Calculated properties

monoclinic Al2 Ga3 In1 Sb6 (Cm) by MACE-MPA-0 (machine-learned potential) -> incompressibility 34 GPa
monoclinic Mo1 S4 Se2 W2 (Cm) by PET-MAD-S 1.6+D3(BJ) (machine-learned potential) -> incompressibility 54 GPa
trigonal ordered Sn0.5Ge0.25Si0.25 (P3m1) by GGA-PBE -> incompressibility 46 GPa
trigonal Co2 Rh1 (P-3m1) by GGA-PBE -> incompressibility 215 GPa
rhombohedral ordered Bi2Te2.5Se0.5 (R3m) by PET-MAD-S 1.6+D3(BJ) (machine-learned potential) -> incompressibility 30 GPa
Bi4Se3S3 (P2/m) by SevenNet-l3i5+D3(BJ) (machine-learned potential) -> incompressibility 30 GPa
tetragonal Fe1 Mn1 Ni2 (P4/mmm) by GGA-PBE -> incompressibility 155 GPa
InGaAlAs3 (Pmm2) by PET-OMAD-S (machine-learned potential) -> incompressibility 60 GPa
cubic Co2 Fe1 O4 (Fd-3m) by PET-OMat-S (machine-learned potential) -> incompressibility 202 GPa
trigonal Cd1 Mg1 O3 Zn1 (P3m1) by GGA-PBEsol -> incompressibility 161 GPa
hexagonal Hf1 Mo1 N2 (P-6m2) by GGA-PBEsol -> incompressibility 314 GPa
monoclinic Hg4 O8 S1 Te1 (P2) by MACE-MPA-0+D3(BJ) (machine-learned potential) -> incompressibility 37 GPa
monoclinic ordered Hf0.8Ti0.2S2 (C2/m) by PET-OMAD-S+D3(BJ) (machine-learned potential) -> incompressibility 50 GPa
trigonal Al3 As1 N1 P1 (P3m1) by PET-OMAD-S+D3(BJ) (machine-learned potential) -> incompressibility 98 GPa
monoclinic ordered SnS1.25Te0.5Se0.25 (Cm) by PET-OMat-S (machine-learned potential) -> incompressibility 34 GPa
rhombohedral ordered NaO3I0.25Br0.75 (R3) by MACE-MPA-0 (machine-learned potential) -> incompressibility 22 GPa